Computed values

## hydrogenated silicon-rich silicon nitride (SRN, a-SiN:H, H atomic fraction 13%) represented by Si₅₂N₅₆H₁₆, reaction Si-H + H2 → Si-H + H2 of one molecule with one Si-H bond, typical Si–H bond (1.49 Å), Si coordinated by 1 H + 1 N + 2 Si, leaving H bonded to 1 Si
transition-state theory on r2SCAN+rVV10 results
remark: not checked against measurements; the glass is a bond-switching model; other bonds change too; no tunnelling or back reaction
log10 of the prefactor in s⁻¹ (including the zero-point term, 25 °C): 13.5
log10 of the rate constant in s⁻¹ (once the molecule is beside the bond, 400 °C): -2.8
log10 of the rate per bond in s⁻¹ (in equilibrium with the gas at 1 bar, 400 °C): -12.6
log10 of the prefactor in s⁻¹ (including the zero-point term, 400 °C): 12.9
log10 of the rate constant in s⁻¹ (once the molecule is beside the bond, 900 °C): 3.7
log10 of the rate per bond in s⁻¹ (in equilibrium with the gas at 1 bar, 900 °C): -4.4

## MgO in Fm-3m, B on Mg's site next to N on O's site, charge -1, spin 1/2, about Cs symmetry, nucleus: N with 1 B at 1.42 Å and 5 Mg at 2.09 to 2.21 Å, part of the defect, 1.42 Å from the atom with the most spin
r2SCAN on HSE06 geometries results
remark: this charge is never the stable one
quadrupole coupling eQVzz/h of ¹⁴N: -1.03 MHz
net spin on the atom (in its Voronoi cell): 0.044 electrons

## GaP (gallium monophosphide) in F4̄3m, Ga PKA, PKA bonded to 4 P, 144-atom supercell, T = 0 K, recoil about 3° off [100] and 53° from the direction to a bonded neighbor, impact parameter 1.8 Å with the P atom 4.2 Å ahead, single trajectory at a PKA energy of 18.8 eV
RPBE on r2SCAN geometries results
remark: not checked against measurements
potential energy over the perfect crystal's (at the trajectory's highest frame): 12.71 eV

## elementary step (CH₃)₃CNH₂* ⟶ CH₃C(CH₂)(CH₃)NH₂* + H* on a Ru(0001) surface precovered with 4-isopropyltoluene at 0.6 nm⁻², 1.59 nm² cell, cymene: p-cymene
r2SCAN+rVV10//rev-vdW-DF2 results
remark: the same calculation in rev-vdW-DF2 missed its lab check on clean surfaces' barriers
activation barrier from the adsorbed reactant: 0.67 eV

## HfO₂ on In₂O₃ (both amorphous), O vacancy with added F (charge +1; 5.5 Å into the amorphous HfO2 from the interface; nearest its centre are F at 0.0 Å, Hf at 2.1 Å and Hf at 2.1 Å) in a stack
PBEsol on HSE06 geometries results
remark: atoms' shifts narrowly missed their lab check; one small model of the interface
initial-state O 1s binding-energy shift caused by the defect (one atom 3.0 Å from the defect's centre, the 3rd highest in value of 3 sorts there): 0.01 eV
initial-state O 1s binding-energy shift caused by the defect (mean over 2 atoms 3.0 Å from the defect's centre, the 2nd highest in value of 3 sorts there): 0.14 eV
initial-state O 1s binding-energy shift caused by the defect (one atom 3.0 Å from the defect's centre, the highest in value of 3 sorts there): 0.21 eV
initial-state O 1s binding-energy shift caused by the defect (one atom 3.1 Å from the defect's centre): 0.11 eV
initial-state Hf 4f binding-energy shift caused by the defect (one atom 3.3 Å from the defect's centre, the lower in value of 2 sorts there): -0.02 eV
initial-state Hf 4f binding-energy shift caused by the defect (one atom 3.3 Å from the defect's centre, the higher in value of 2 sorts there): 0.05 eV

## gaseous PtI2, name: platinum diiodide
binary-encounter-Bethe (BEB) theory on Hartree-Fock orbitals with an ωB97M-V threshold results
remark: not checked against measurements; its ionization threshold is unsure
electron-impact ionization rate coefficient (Maxwellian electrons, kT = 2 eV): 6.1e-16 m³/s
electron-impact ionization rate coefficient (Maxwellian electrons, kT = 3 eV): 4.7e-15 m³/s
electron-impact ionization rate coefficient (Maxwellian electrons, kT = 5 eV): 2.8e-14 m³/s

## Si-terminated hexagonal MoSi₂(101̄1) with one Mo atom 1.7 Å below the surface replaced by Pd
r2SCAN+rVV10 on rescaled rev-vdW-DF2 geometries results
remark: the same calculation in rev-vdW-DF2 missed its lab check on pure metals
substitution energy (Pd taken from solid Pd, Mo returned to solid Mo): 0.78 eV
segregation energy (from the like site 4.6 Å deep, negative if this site is favored): -0.75 eV

## α-cristobalite SiO₂(101) surface with 4.9 single silanol groups per nm², surface O atom (bonded to Si, and to V of the adsorbate; 0.1 Å above the adsorbate-free surface's top heavy atom) beside the adsorbed product of the step O-H* + VOCl3 → O-VCl3(OH)*, adsorbate coverage of 0.61 per nm²
r2SCAN ΔSCF on r2SCAN+rVV10 geometries results
remark: its lab check passed, but had no case like this; the product may have lower forms
core-level O 1s binding energy (from the vacuum level of the adsorbate-free surface, calibrated to one measured line): 537.59 eV
core-level O 1s binding-energy shift (relative to the substrate's own line): -0.38 eV
initial-state part of the O 1s shift (relative to the substrate's own line): 0.86 eV
final-state (screening) part of the O 1s shift (relative to the substrate's own line): -1.24 eV

## gaseous GaH(NH2)2, name: diamidohydridogallium
G0W0@ωB97X-D3(BJ)//ωB97X-D3(BJ) results
binding energy of occupied level 1 (counted from the highest, with levels of like energy grouped): 9.3 eV

## zinc blende Al0.67Sc0.33N with As on 4.17% of the anion sites, stress-free, one quasi-random Al32Sc16N46As2 cell
HSE06 on r2SCAN+rVV10 geometries results
remark: not checked against measurements
energy relative to the wurtzite phase: 105.0 meV per formula unit

## substitutional Ga on the Si site near the a-SiO₂/a-InGaZnO₄ interface, model 2, 4-coordinated site (all O) in amorphous SiO₂, 2.8 Å away from interface 1
HSE06 hybrid DFT results
remark: one site in one model
net spin moment (charge state 0): 1 μB
length of the Ga atom's shortest bond, to O (charge state 0): 1.769 Å
intrinsic atomic orbital (IAO) charge of the Ga atom (charge state 0): 1.23 e
largest Hirshfeld spin of one atom, on O (charge state 0): 0.61 μB

## hydrolysis of the Si-Si bond in Si(OH)₃-SiH₂F (a cluster model of silicon) in aqueous solution, associative reaction in pure water with 3 more waters included explicitly
ωB97M-V/SMD//B3LYP-D4 results
remark: this method missed its lab check
Gibbs energy of the reactant complex relative to the separated reactants (25 °C): 9.9 kJ/mol
Gibbs energy of the first transition state relative to the separated reactants (Si-O forms, 25 °C): 47.0 kJ/mol
Gibbs energy of the first intermediate relative to the separated reactants (adduct, 25 °C): 43.2 kJ/mol
Gibbs energy of the second transition state relative to the separated reactants (Si-Si breaks and H transfer, 25 °C): 97.0 kJ/mol
Gibbs energy of the second intermediate relative to the separated reactants (with the bond broken and a new group on the center, 25 °C): 63.6 kJ/mol
Gibbs energy of the third transition state relative to the separated reactants (3 H transfers, 25 °C): 64.5 kJ/mol